## thermal atomic layer deposition of Rh on the (111) face of rhodium from (η4-buta-1,3-diene)(η5-cyclopentadienyl)rhodium(I) followed first by O2 and then by H2, doses: 10 Pa for 2 s then 100 Pa for 10 s then 100 Pa for 10 s, with 5 s purges
a mean-field microkinetic model on RPBE//rev-vdW-DF2 (worse than guessing on published processes) results
remark: this model missed its lab check; the precursor already loosens a ligand as it lands; the model has no sink for the precursor's carbon, so any that stays limits growth; no growth of Rh, with solid C favoured; that may be false, as this functional puts deposition too far uphill; not yet steady; a gap in growth may be false, as a full layer can jam in the model
net Rh GPC at 100 °C: 0.015 atoms/nm²

## pristine anatase TiO2(101), reaction Ti(Me2amd)* + H(Me2amd)(g) → Ti(Me2amd)2* + H* (on O) (Me2amd = N,N'-dimethylacetamidinate) at a top Ti atom (originally bonded to 5 O), A = 1.55 nm² per surface cell
RPBE//r²SCAN+rVV10 results
remark: not checked against measurements; a state may be metastable
ligand-uptake reaction energy: 0.90 eV

## H-covered Si(111), reaction Ge2H6(g) + H* → GeH3* + GeH4(g) (exchange with a surface group; the molecule's Ge atom gives one of its own H atoms to the leaving group, and takes the surface's) at a surface Si atom, lateral cell area of 1.15 nm²
r²SCAN+rVV10 results
remark: not checked against measurements
energy of adsorption before reaction, with negative values for bound states: -0.20 eV
reaction energy from separated reactants to separated products: -0.17 eV
reaction energy from separated reactants to adsorbed products, before desorption: -0.32 eV
desorption energy of the gaseous product: 0.15 eV

## initially clean Cu(110) after adsorption of 2.8 Br atoms per nm², reaction HBr(g) → Br(surface) + 1/2 H2(g), A = 0.72 nm² per surface cell
r²SCAN+rVV10 results
remark: this method missed its lab check
cumulative average reaction energy up to this coverage, starting from zero: -1.86 eV